Simulation summary

| compound | symmetry | method | calculated band gap Eg [eV] |
|---|---|---|---|
| Ta3Ga | Pm-3n | HISS | 0.0 |